Simulation summary

| formula | symmetry | case | theory | remark | isotropic hyperfine coupling constant a_iso for ¹¹⁵In [MHz] | axial hyperfine parameter b for indium-115 (with A∥ = a + 2b) [MHz] |
|---|---|---|---|---|---|---|
| bixbyite indium(III) oxide | - | O-Hf pair (O_{i}–Hf_{In}), charge 0, spin 1/2, on the In site with 6 O at a mean 2.19 Å, about C1 symmetry, nucleus: In with 6 O at 2.12 to 2.27 Å, 2.58 Å from the atom with the most spin | DD-PBE0 on HSE06 geometries | this charge is never the stable one; the isotropic part lacks core polarization | -82.1 | 2.79 |
| wurtzite gallium nitride | P6_3mc | vacancy-In pair (VGa–InGa), charge -2, spin 1/2, about Cs symmetry, nucleus: In with 4 N at 2.07 to 2.17 Å, part of the defect, 2.07 Å from the atom with the most spin | PBEsol on HSE06 geometries | the isotropic part lacks core polarization | -126 | -1.12 |